Calculated properties

We ran transition-state theory on r2SCAN+rVV10 on an isolated Ru adatom on Mo(211) (remark: this method missed its lab check on barriers; the program warned about an electronic state; the slab's magnetism may be an artefact; the prefactor is assumed, and may be tenfold off) and found that its exchange rate per path with a surface atom at 25 °C is 3.8e-12 s⁻¹, its exchange rate per path with a surface atom at 100 °C is 2.4e-07 s⁻¹, its exchange rate per path with a surface atom at 250 °C is 0.068 s⁻¹ and its exchange rate per path with a surface atom at 400 °C is 73 s⁻¹. When a shorted capacitor of polar (Pca21) ZrO2 (001) between Al(111) electrodes (8 cation planes thick, fcc Al strained to fit the film, abrupt single-domain model, polarization counted from cubic fluorite) is calculated with TASK on r2SCAN+rVV10 geometries (remark: the same calculation in HSE06 missed its lab check; the electrode is strained by up to 6.5%), the electron Schottky barrier height with polarization pointing away from the interface is 1.63 eV, the electron injection barrier at the electrode to which the polarization points is 1.77 eV, the hole barrier height for polarization directed away from the interface is 3.45 eV and the hole injection barrier at the electrode to which the polarization points is 3.31 eV. We ran HSE06 ΔSCF on r2SCAN+rVV10 geometries on a C atom (bonded to 3 H and O) of intact adsorbed MeOH on hydroxylated m-HfO₂(1̄11) with terminal and bridging OH coverages of 2.3 and 2.3 nm⁻² (adsorbed at a surface density of 0.76 × 10¹⁴ per cm²) (remark: its lab check passed, but had no case like this) and found that its C 1s XPS peak position on a binding-energy scale zeroed at the adsorbate-free surface's vacuum level and calibrated with one measured line is 291.62 eV. When the dissociation of adsorbed SiH₃SiH₂ into adsorbed SiH₃ and SiH₂ on the Si-terminated NiSi₂(111) surface is calculated with r2SCAN+rVV10//rev-vdW-DF2 (remark: the same calculation in rev-vdW-DF2 missed its lab check), the ETS − EIS, with the adsorbed reactant as initial state is 0.72 eV. We ran r2SCAN+rVV10 on an O atom (bonded to Ru; one of 4 alike) of gaseous ruthenium tetroxide (RuO4) (molecule in vacuo) and found that its r(O-Ru) is 1.68 angstrom. When the reaction Al(acac)(CH3)* → Al(CH3)* + acac* on Ni(111) (acac: acetylacetonate) is calculated with r2SCAN+rVV10//rev-vdW-DF2 (remark: the same calculation in rev-vdW-DF2 missed its lab check), the ETS − EIS, with the adsorbed reactant as initial state is 0.92 eV. When a Zn atom (bonded to 4 O; 3.49 Å from the defect) at an O vacancy (charge 0; the missing O was bonded to 2 In and 2 Ga; nearest metals Ga at 1.5 Å, Ga at 1.9 Å, In at 2.4 Å, In at 2.5 Å and Zn at 3.5 Å) in amorphous 4:2:3 indium-gallium-zinc oxide is calculated with r2SCAN (remark: such values missed their lab check; a learned potential made the glass; it may ionize in a larger cell), the ⁶⁷Zn quadrupolar coupling constant C_Q is -22.1 MHz and the quadrupolar asymmetry parameter ηQ is 0.39. When the gas-phase dissociative ionization e⁻ + SnH2(OMe)2 → SnH(OMe)2⁺ + H + 2 e⁻ is calculated with CCSD(T)//ωB97X-D3(BJ) (remark: not checked against measurements), the 0 K thermochemical threshold energy is 10.42 eV. We ran ωB97M-V/SMD//B3LYP-D4 with 12 explicit outer waters on the [Ga(C₃H₄N₂)(H₂O)₅]³⁺ complex in water (octahedral, singlet, ligand bound by 1 ring N, protonated at ring N; ligand, in any protonation state: pyrazole) and found that its total intrinsic atomic orbital (IAO) charge on the outer waters is 0.93 e. When L12 NbRh₃ (structure optimized with r2SCAN) is calculated with LAK + Boltzmann transport with a constant mean free path (remark: the same calculation in r2SCAN missed its lab check), the ordinary Hall effect (OHE) coefficient at 295 K (weak field, negative for electrons) is 0.963 ×10⁻¹⁰ m³/C. We ran PBE0-D3(BJ)//ωB97X-D3(BJ) on the dissociation of gaseous HfF₂(OH)₂ into HfF₂(OH) and OH (remark: not checked against measurements) and found that its bond strength (BDE, 0 K) is 5.57 eV. When the reaction (MeCp)* → cyclo[C(CH2)CHCHCHCH]* + H* on Rh(111) is calculated with optB88-vdW//rev-vdW-DF2 (remark: the same calculation in rev-vdW-DF2 missed its lab check), the ETS − EIS, with the adsorbed reactant as initial state is 0.47 eV. When an interstitial H atom (Hᵢ) in ZrB₂ (zirconium diboride) [P6/mmm] (lowest-energy site, H coordinated by 1 B, relative to gas-phase H₂) is calculated with PBEsol on rescaled r2SCAN geometries (remark: not checked against measurements), the dissolution energy neglecting zero-point vibrations is 1.20 eV and the heat of solution with the ZPE correction calculated in r2SCAN is 1.34 eV. When the N_O defect in a-In-Ga-O (In/Ga = 3/1) (O site, first shell in the undefected cell: 2 Ga at 1.89, 1.98 Å + 2 In at 2.15, 2.45 Å) is calculated with HSE06 (relaxed in HSE06) (remark: a learned potential made the glass; not checked against measurements, and a related check on crystals missed; the RPA puts such levels lower in energy; one site in one model), the (+/-) defect level below the bottom of the conduction band is 0.34 eV. When an O atom (bonded to 3 In and 1 Ga; to 2 In and 1 Ga without the defect; 2.83 Å from the defect) at interstitial H (charge -1; as H on metal; nearest metals Ga at 1.6 Å, In at 2.1 Å, Ga at 2.9 Å, Ga at 3.3 Å and Ga at 3.7 Å) in amorphous 2:1:1 indium-gallium-zinc oxide is calculated with HSE06 on r2SCAN geometries (remark: such values missed their lab check; a learned potential made the glass; usually not the lowest form at this charge; includes a lasting rearrangement of the glass), the C_Q(¹⁷O) is 3.40 MHz. When a C atom (in CH3; bonded to 3 H, and to 3 Ru of the surface) of reacted AlMe2(OiPr) (split into C4H10AlO (on Ru) and CH3 (on Ru)) on uncovered (0001) face of ruthenium (adsorbed at a surface density of 0.99 × 10¹⁴ per cm²) is calculated with PBEsol ΔSCF on r2SCAN+rVV10 geometries (remark: not checked against measurements; other products may be lower), the C 1s core-electron binding energy shift (ΔCEBE) from C bonded to 3 H and Al in an isolated AlMe2(OiPr) molecule, with the adsorbate-free slab's work function added is -0.19 eV. We ran DD-RSH-CAM on an interstitial Ru atom (Ruᵢ) in InP (indium phosphide) (remark: a lower state may be missing; less sure for a partly filled d or f shell; this method missed its lab check) and found that its (2+/+) defect level above the top of the valence band is 0.39 eV, its (2+/+) defect level below the bottom of the conduction band is 1.06 eV, its (+/0) defect level above the top of the valence band is 1.07 eV and its (+/0) defect level below the bottom of the conduction band is 0.38 eV. We ran r2SCAN+rVV10 on isolated Mn atom on defective free-standing ML 1T-HfSe₂ (one V_Se, upper Se sublayer) (remark: this method missed its lab check) and found that its binding energy at the most stable site, relative to the free atom (positive = bound) is 2.57 eV, its transition-state energy for penetration relative to the free atom is -1.07 eV, its relative energy of the deepest site (zero: Mn atom in its bulk) is 0.88 eV, its transition-state energy of through-layer migration, bulk manganese as reference is 2.39 eV, its energy change from an adatom on the pristine sheet to the most stable site is -0.50 eV and its relative energy of the pass-through transition state (zero: adatom on pristine sheet) is 1.01 eV. We ran PBEsol on rescaled r2SCAN geometries on VSi₂ (vanadium disilicide) [P6₂22] (remark: not checked against measurements) and found that its bulk ballistic conductance per unit area along [0001] at room temperature is 0.437 ×10¹⁵ S/m². When MoO2Cl2 adsorbed on a full inhibitor layer of chlorotrimethylsilane (bound by SiMe3Cl + H* → SiC3H9* + HCl; 2.7 per nm²) on a-Al₂O₃ (7.2 OH/nm²) (1.11 nm² surface unit cell, gas-phase pressure of 10 Pa) is calculated with transition-state theory on optB88-vdW//r2SCAN+rVV10 (remark: not checked against measurements; one patch of a glass that a learned potential made; the slab has a lower form; with estimated vibrations), the log10(equilibrium coverage) of the molecularly adsorbed species at 400 °C, as a fraction of sites and with reactions neglected is -8.9. When an interstitial P atom (Pᵢ) in C-type yttrium oxide (under the most favourable growth conditions for the dopant, Δμ_P = -0.07 eV relative to the elemental phase) is calculated with r2SCAN with HSE06 band edges (remark: a lower state may be missing; not checked against measurements), the ΔEf(q = +2) with the Fermi energy at the VBM is -1.99 eV, the ΔEf(q = +1) with the Fermi energy at the VBM is 0.68 eV, the ΔEf(q = 0) with the Fermi energy at the VBM is 4.66 eV, the ΔEf(q = -1) with the Fermi energy at the VBM is 7.99 eV, the ΔEf(q = -2) with the Fermi energy at the VBM is 12.41 eV and the ΔEf(q = -3) with the Fermi energy at the VBM is 16.13 eV. We ran PBEsol at r2SCAN's lattice on a Ga substitutional on Si paired with a C interstitial (Ga_Si–Cᵢ) in 4H-silicon carbide [P6₃mc] (4H polytype, charge state -1, point group Cs) and found that its bond length r(C–C) in the defect center is 1.352 angstrom. We ran transition-state theory on ωB97M-V//PBE0-D3(BJ) on the gas-phase reaction SiH2Br2 + HF → SiHFBr2 + H2 (remark: not checked against measurements; the barrier from the reactants' complex may be much higher) and found that its log10(k′/s⁻¹), with k′ the pseudo-first-order rate constant at 100 Pa co-reactant and 200 °C is -10.7, its log10(k′/s⁻¹), with k′ the pseudo-first-order rate constant at 100 Pa co-reactant and 300 °C is -8.3 and its log10(k′/s⁻¹), with k′ the pseudo-first-order rate constant at 100 Pa co-reactant and 400 °C is -6.5. When the gas-phase ion-pair formation e⁻ + CuH(vtms) → CuH⁻ + SiMe3(vinyl)⁺ + e⁻ (vtms: vinyltrimethylsilane) is calculated with PBE0-D3(BJ)//ωB97X-D3(BJ) (remark: not checked against measurements), the 0 K thermochemical threshold energy is 9.70 eV.